DFT results

| Compound | Symmetry | System | Method | Result | experimental value |
|---|---|---|---|---|---|
| AsInSi(010) surface | Imm2 | - | r2SCAN+rVV10 | IP 4.59 eV | - |
| wurtzite-derived Mg2N3Sb | - | - | G0W0 with spin-orbit coupling | theoretical band-gap energy 3.08 eV | - |
| Al6P6PbS24Te2 | P1 | - | HSE | theoretical band-gap energy 1.38 eV | - |
| RhAsSe | P213 | gap: G0W0, wavelength: 365, period: 100, width: 30, height: 150 | Meep, on r2SCAN+rVV10 with the gap of G0W0@r2SCAN | wire-grid polarizer extinction ratio at 365 nm 48.8 dB; wire grid polarizer transmission (365 nm) 59 % | - |
| BiIr3Sn2 | P-62m | - | phonons alone in r2SCAN, at 300 K | r2SCAN electron mean free path at 300 K 16.5 nm | - |
| titanium sesquioxide | Immm | - | r²SCAN | mass density 4.54 g/cm3; E_hull (compound itself excluded from the hull) -17 meV per atom; cohesive energy E_c 6.74 eV per atom; density of states at the Fermi level 0.50 per eV per atom | Ti2O3 (R-3c): density = 4.53 g/cm³ (298 K), cohesive energy = 6.7 eV per atom (heat of atomization of crystalline solid) |
| GaSb4Sn3 | Pm-3m | - | r²SCAN | formation enthalpy 0.06 eV per atom | - |
| BaMo6O12 | R-3 | - | r²SCAN | V/N 12.5 Å³/atom | - |
| ordered Mg0.75Hg0.25Te(102) surface | I-42m | - | r2SCAN+rVV10 | IP 5.84 eV | - |
| lithium iodide | P4/nmm | - | HSE | theoretical band-gap energy 5.14 eV | LiI (NaCl structure, Fm-3m): band gap = 6.1 eV |
| Au2CsZn | R-3m | - | r²SCAN | theoretical band-gap energy 0.00 eV | - |
| Ca2Mg6P6Sn | R-3 | - | r²SCAN | mass density 2.71 g/cm3; E_hull (compound itself excluded from the hull) 51 meV per atom; cohesive energy E_c 3.44 eV per atom | - |